r²SCAN-D4//ωB97X-D3(BJ) predicts that the bimolecular gas-phase exchange Ni(CH₂CHCH₂)₂ + AlH₃ → NiH(CH₂CHCH₂) + AlH₂(CH₂CHCH₂) (remark: not checked against measurements) has an enthalpy change of the reaction at 298 K of 125.5 kJ mol⁻¹.
PBE0-D3(BJ) on r²SCAN+rVV10 geometries gives the reaction Si-N + HCl → Si-Cl + H-N of one molecule with one Si-N bond in a-SiOCN (11 at.% H, Si₄₀O₄₀N₁₈C₁₀H₁₄ supercell) (one site chosen for a low-lying product: 1.75 Å bond, attacked Si with 2 O and 2 N neighbors, leaving N with 3 Si neighbors, angles to the bond 125° and 126°) (remark: the same calculation in r2SCAN+rVV10 missed its lab check on reaction energies; the glass is a bond-switching model) an overall reaction energy from the free gas molecule and guest-free glass to the product (negative if downhill) of -1.12 eV.
rev-vdW-DF2 gives an adlayer of Cp on Al/Ni-terminated NiAl(110) (1.64 nm² cell) (remark: not checked against measurements; at best metastable in rev-vdW-DF2) an average formation energy per adsorbate at a coverage of 4.9 nm⁻², relative to gas-phase CH₄ and H₂ of 6.13 eV.
PBEsol (partly with r²SCAN force constants) + T-matrix and Boltzmann transport predicts that a H-for-As substitution in GaAs (gallium monoarsenide) (charge state +2, off-center H, free-carrier scattering neglected) (remark: the same calculation in r2SCAN missed its lab check on dopants that give free carriers; the defect's scattering is probably a little low; rough, as an atom is too loosely held to be harmonic) has a defect concentration at which κ_latt(300 K) is 10% below its defect-free value of 1.4e+18 cm^-3 and a defect concentration at which κ_latt(300 K) is 50% below its defect-free value of 2.6e+19 cm^-3.
RPBE on r²SCAN geometries predicts that Al on Ru's site in RuTi (Pm-3m) (rich limits set by the pure elements or spontaneous vacancies, ignoring other compounds) (remark: not checked against measurements) has a solution energy of Al under Ru-rich conditions, relative to bulk Al of 0.91 eV and a solution energy of Al under Ti-rich conditions, relative to bulk Al of -0.57 eV.
HSE06 predicts that an Ir-for-Si substitution in α-trisilicon tetranitride (Wyckoff position 6c, coordinated by 4 N at an average distance of 1.74 Å) (remark: spin-orbit coupling matters here, and is left out; less sure for a partly filled d or f shell; an unsure finite-size correction; the host's gap may be too narrow) has an E(4-/5-) - E_VBM of 5.44 eV and an E_CBM - E(4-/5-) of 0.70 eV.
PBE0-D3(BJ)//ωB97X-D3(BJ) predicts that the gas-phase addition MoO2Br2 + SiH4 → MoH(O)(SiH3O)Br2 (remark: not checked against measurements) has a ΔH‡ (298 K, singlet path, vs. separated reactants) of 74.1 kJ mol⁻¹.
scalar-relativistic Hartree-Fock gives a neutral S atom interacting with a neutral Hg atom in vacuum (lowest unrestricted SCF solution located) (remark: unlike r2SCAN's) a twice the total spin projection (2S_z) at 0.5 Å of 2, a twice the total spin projection (2S_z) at 0.6 Å of 2, a twice the total spin projection (2S_z) at 0.7 Å of 2, a twice the total spin projection (2S_z) at 2 Å of 2 and a twice the total spin projection (2S_z) at 2.2 Å of 2.
detailed balance with unit sticking on rev-vdW-DF2 predicts that C₂H₆(ads) on Al₃Ta(110) with Al termination (remark: this method missed its lab check on binding energies) has a log10 of the rate constant for desorption in s⁻¹ at 200 °C of 12.0, a log10 of the rate constant for desorption in s⁻¹ at 300 °C of 12.2 and a log10 of the rate constant for desorption in s⁻¹ at 400 °C of 12.3.
HSE06 gives P on Al's site in alpha-Al2O3 (R-3c) (charge -3, spin 1/2, about C1 symmetry, nucleus: O with 4 Al at 1.83 to 2.00 Å, 2.82 Å from the atom with the most spin) (remark: this charge is never the stable one) a PAW-sphere p spin population of the atom of 0.027 electrons.
HSE06+rVV10 on r²SCAN+rVV10 geometries predicts that Pt/h-BN free-standing monolayer with a pentagon-heptagon grain boundary, tilt angle 21.8°, homoelemental N-N bonds (one Pt atom) (remark: the same calculation in r2SCAN+rVV10 missed its lab check) has an E_bind at the most favourable binding site, free-atom reference, positive when bound of 1.65 eV, a saddle-point energy for passing through, measured from the free-atom limit of 0.68 eV, an energy at the most stable site relative to an adatom on the pristine sheet of -0.10 eV and a transition-state energy for passing through the sheet, relative to an adatom on the pristine sheet of 2.23 eV.
r2SCAN gives interstitial O in a non-crystalline In-Ga-Zn mixed oxide (In:Ga:Zn = 1:3:6 by moles of metal) (defect charge -1, three O–Zn bonds of 1.95, 1.98 and 2.02 Å) (remark: a learned potential made the glass) a q_Bader of that O of -1.00 e.
LDA predicts that Hf₀.₅Zr₀.₅O₂:(Sc,Nb) in the polar Pca2₁ phase, on 12.5% and 12.5% of cation sites respectively (fully relaxed at zero stress, one Hf₁₂Zr₁₂Sc₄Nb₄O₆₄ special quasirandom structure, uniform switching path that exchanges the polar and spacer layers) (remark: not checked against measurements) has a ΔE between final and initial polarization states, E_final − E_initial, with dopants kept on their original sites of 1.7 meV per formula unit and a spontaneous polarisation along c, taken as half the switched charge of 58.0 μC/cm2.
harmonic transition-state theory on r²SCAN+rVV10//rev-vdW-DF2 predicts that the reaction Ru(EtCp)(dmpd)* → Ru(cyclo[C(CHCH3)CHCHCHCH])(dmpd)* + H* on Ru(0001) precovered with 0.6 (EtCp) per nm² (1.59 nm² cell, dmpd: 2,4-dimethylpentadienyl) (remark: the same calculation in rev-vdW-DF2 missed its lab check on clean surfaces' barriers; may be too fast, as any rise to the separated fragments isn't counted) has a log10 of the forward rate constant in s⁻¹ at 200 °C of 10.9, a log10 of the forward rate constant in s⁻¹ at 300 °C of 11.3 and a log10 of the forward rate constant in s⁻¹ at 400 °C of 11.6.
RPBE gives supported W_6 on the bare CoSi₂(111) surface terminated by the Si-Co-Si trilayer (before reaction with the surface) (remark: the same calculation in r2SCAN+rVV10 missed its lab check; rests on an intact structure that is metastable against reacting with the surface; the flat form isn't level) an energy of the heaped or upright form less the flat-lying form of -0.36 eV.
harmonic transition-state theory on r²SCAN+rVV10//rev-vdW-DF2 predicts that the reaction MoCp(CO)2(NO)* → Mo(CO)2(NO)* + (Cp)* on Mo(321) (remark: the same calculation in rev-vdW-DF2 missed its lab check on barriers; it probably has a faster way to split; only an estimate, as no saddle converged; further bonds break past the saddle) has a log10 of the forward rate constant in s⁻¹ at 200 °C of 0.5, a log10 of the forward rate constant in s⁻¹ at 300 °C of 3.0, a log10 of the forward rate constant in s⁻¹ at 400 °C of 4.8, a log₁₀(k_−1/s⁻¹), reverse step, per site with θ = 1 for each reacting adsorbate, T = 300 °C of -6.3 and a log10 of the reactive uptake coefficient per gas-surface collision at T = 300 °C of 0.0.